Calculated properties

- WTiSiC3 in P3m1, (11-20) face, slab thickness = 4.7 Å: PBEsol+DMFT largest long-lived d-shell local moment in the paramagnetic state 0.056 Bohr magnetons, maximum instantaneous local moment of a d shell 1.496 Bohr magnetons
- Sc8CN3S3 in R-3m: r2SCAN+D3(BJ) mean density of states in a window of roughly ±0.4 eV centred on EF 0.344 states/eV per atom